Calculated properties

According to HSEsol, Sr2GeSiP4 (space group I-4) has a calculated direct gap Eg^dir of 1.85 eV, a calculated electronic band gap Eg with SOC included of 1.54 eV, a crystallographic density Dx of 3.62 g/cm³ and an E_compound − E_competing phases of 40 meV per atom.